{"formula": "BiLuSrRaO6", "sg": "Pc", "xc": "r²SCAN", "average volume per atom [Å3/atom]": 15.3}
{"formula": "Cs3LaF6", "sg": "C2/m", "xc": "r²SCAN", "average volume per atom [Å3/atom]": 25.6}
{"formula": "Rb2BaCdF6", "sg": "P21/c", "xc": "r²SCAN", "average volume per atom [Å3/atom]": 19.9}
{"formula": "SrMg11Cu", "sg": "C2/m", "xc": "r²SCAN", "average volume per atom [Å3/atom]": 23.4}
{"formula": "Y10Ge3Te3", "sg": "P-62m", "xc": "r²SCAN", "average volume per atom [Å3/atom]": 26.1}
{"formula": "Pu2Rb2F7", "sg": "Cmmm", "xc": "r2SCAN+U", "average volume per atom [Å3/atom]": 20.0}
{"formula": "Y2Rh5AgB2", "sg": "P4/mbm", "xc": "r²SCAN", "average volume per atom [Å3/atom]": 14.6}
{"formula": "Ca3Au2Zn2P4", "sg": "P-3m1", "xc": "r²SCAN", "average volume per atom [Å3/atom]": 20.2}
{"formula": "C15H10ClNO4S", "sg": "P-1", "xc": "r2SCAN+rVV10", "average volume per atom [Å3/atom]": 10.4}